Computed values

Calculations on Hg₃Cd₁₁ (space group Immm) with r²SCAN yield a ΔE_f of 0.03 eV per atom.
Calculations on Re2Al (space group I4/mmm) with PBEsol yield a ΔE_f of -0.25 eV per atom.
With r²SCAN, we obtain for In₂Ti₂O₇ (space group Pnma) a ΔE_f of -2.58 eV per atom.
With r²SCAN+rVV10, we obtain for C2H2N6 (space group P21/c) a ΔE_f of 0.25 eV per atom.